Pt3Al (space group Pm-3m), -1.5% uniaxial strain along [110]
functional: SCAN
DOS near EF (about ±0.2 eV): 0.522 states/eV per atom
average Fermi velocity: 4.055 10⁵ m/s

IrAg (space group Cmmm)
functional: DFT (LDA)
DOS near EF (about ±0.2 eV): 1.031 states/eV per atom
average Fermi velocity: 4.042 10⁵ m/s

VTiTa₂C₄ (space group P2/m), +2% biaxial strain in the (010) plane, other dimensions held
functional: rev-vdW-DF2
DOS near EF (about ±0.2 eV): 0.416 states/eV per atom

TaSi₃C₂Ge₂ (space group P3m1)
functional: SCAN
DOS near EF (about ±0.2 eV): 0.332 states/eV per atom

Sn2Si2CGe3 (space group R3m), -3% biaxial strain in the (0001) plane, other dimensions held
functional: DFT-PBEsol
DOS near EF (about ±0.2 eV): 0.130 states/eV per atom
E_strained − E_unstrained: 23.93 meV per atom
avg. in-plane stress (+ = tension): -6.187 GPa

B2 AgMg (space group Pm3̄m)
functional: LDA (VWN)
DOS near EF (about ±0.2 eV): 0.279 states/eV per atom
average Fermi velocity: 12.75 10⁵ m/s

bismuth monotelluride (BiTe) (space group Fm3̄m), +1.5% biaxial strain in the (110) plane
functional: DFT (LDA)
DOS near EF (about ±0.2 eV): 0.768 states/eV per atom
E_strained − E_unstrained: 1.552 meV per atom
avg. in-plane stress (+ = tension): 0.744 GPa

TaHf₂Se₆ (space group P3̄m1)
functional: DFT-PBEsol
DOS near EF (about ±0.2 eV): 0.294 states/eV per atom

Ni₃PdGeSi₃ (space group Pm), -1% biaxial strain in the (100) plane
functional: WC
DOS near EF (about ±0.2 eV): 0.267 states/eV per atom

Al₂NiRh (space group P4/mmm)
functional: LAK
DOS near EF (about ±0.2 eV): 0.409 states/eV per atom
average Fermi velocity: 4.763 10⁵ m/s

Nb₂TaHfSi₄ (space group Pmmm)
functional: DFT-r2SCAN
DOS near EF (about ±0.2 eV): 0.419 states/eV per atom

V4C (space group Pm-3m)
functional: LAK
DOS near EF (about ±0.2 eV): 1.116 states/eV per atom

Ge₅Sn (space group P3m1)
functional: DFT (LDA)
remark: doubtful
DOS near EF (about ±0.2 eV): 0.063 states/eV per atom

Ba₃C (space group P6₃/mcm), on the lattice of Ba3N
functional: AM05
DOS near EF (about ±0.2 eV): 0.730 states/eV per atom

Nb2Se3 (space group P21/m), -1% biaxial strain in the (001) plane
functional: GFN1-xTB (tight binding)
DOS near EF (about ±0.2 eV): 0.907 states/eV per atom
E_strained − E_unstrained: 0.576 meV per atom
avg. in-plane stress (+ = tension): -0.869 GPa

Sn₂Ni₃Cu₂ (space group Cm), +1.2% biaxial strain in the (100) plane
functional: DFT-PBE
DOS near EF (about ±0.2 eV): 0.619 states/eV per atom
E_strained − E_unstrained: 0.885 meV per atom
avg. in-plane stress (+ = tension): 0.806 GPa

CsCl-type MgPd (space group Pm-3m), +2% uniaxial strain along [001]
functional: DFT-PBEsol
DOS near EF (about ±0.2 eV): 0.408 states/eV per atom
average Fermi velocity: 6.201 10⁵ m/s
stress along the uniaxial loading direction (positive for tension): -1.711 GPa

Sb2RhCoO6 (space group P4mm)
functional: DFT-PBE
DOS near EF (about ±0.2 eV): 0.456 states/eV per atom

TiVO4 (space group I-4m2), at 16 GPa
functional: LAK
DOS near EF (about ±0.2 eV): 0.365 states/eV per atom
degree of spin polarisation around EF: 98.84 %
maximum local spin moment: 0.979 μB

BiTaSe4 (space group P-6m2), +1.5% biaxial strain in the (0001) plane
functional: WC
DOS near EF (about ±0.2 eV): 0.783 states/eV per atom

Ta₃Hf₂C₅ (space group C2/m), -2% uniaxial strain along [010]
functional: DFT (LDA)
DOS near EF (about ±0.2 eV): 0.274 states/eV per atom

Ta2W3 (space group Fmmm)
functional: DFT-r2SCAN
DOS near EF (about ±0.2 eV): 0.561 states/eV per atom

TaVN₂ (space group P3̄m1)
functional: DFT (LDA)
DOS near EF (about ±0.2 eV): 0.419 states/eV per atom
average Fermi velocity: 2.917 10⁵ m/s
VRH shear modulus G: 230.9 GPa
Young's modulus (Voigt–Reuss–Hill average): 572.3 GPa
elastic constant C11: 569.0 GPa
elastic constant C12: 256.6 GPa

SbVN₂Cl₂, sheet, +1.6% biaxial strain in its plane
functional: DFT-PBE
DOS near EF (about ±0.2 eV): 0.346 states/eV per atom

Al₂PtTa (space group I4/mmm)
functional: WC
DOS near EF (about ±0.2 eV): 0.578 states/eV per atom
average Fermi velocity: 3.575 10⁵ m/s

Sb₂O₄Se (space group C2/m), at 6 GPa
functional: WC
DOS near EF (about ±0.2 eV): 0.331 states/eV per atom

FeCo (space group Pm3̄m), +1% uniaxial strain along [111]
functional: DFT-PBEsol
DOS near EF (about ±0.2 eV): 0.751 states/eV per atom
degree of spin polarisation around EF: -64.11 %
maximum local spin moment: 2.693 μB
E_strained − E_unstrained: 1.096 meV per atom
stress along the uniaxial loading direction (positive for tension): 3.358 GPa
lab value: unstrained FeCo (Pm-3m): ordered moment = 2.9 μB (for Fe, ordered alloy, neutron diffraction and magnetometer)

HfV₂CN₂ (space group P3m1)
functional: TPSS
DOS near EF (about ±0.2 eV): 0.581 states/eV per atom

SbScSeTe2 (space group R3m), on the lattice of SbGaSeTe2
functional: DFT (LDA)
remark: doubtful
DOS near EF (about ±0.2 eV): 0.030 states/eV per atom

SnTiS₂Se₂ (space group C2/m), +2% uniaxial strain along [010]
functional: PBE+D3(BJ)
DOS near EF (about ±0.2 eV): 0.272 states/eV per atom
E_strained − E_unstrained: 2.332 meV per atom
stress along the uniaxial loading direction (positive for tension): 1.756 GPa

ZrMo₂CN₂ (space group I4/mmm)
functional: DFT-PBEsol
DOS near EF (about ±0.2 eV): 0.551 states/eV per atom
Drude ħω_p (rms average over x, y and z): 5.383 eV
Drude plasma frequency for light polarized in the basal plane: 6.013 eV
c-axis Drude plasma frequency: 3.823 eV
orientation-averaged ρλ product: 8.405 10⁻¹⁶ Ω m²
in-plane ρλ product: 7.303 10⁻¹⁶ Ω m²

Ti₂ZrN₃ (space group P3̄m1), +1.5% uniaxial strain along [0001]
functional: LAK
DOS near EF (about ±0.2 eV): 0.369 states/eV per atom